According to DFT (r2SCAN), Ca2P2Se6 in P2_1/c, No. 14 has a highest polar LO phonon frequency of 475 1/cm.
According to DFT (r2SCAN), AgZn2BO4 in I-42m has a highest polar LO phonon frequency of 972 1/cm.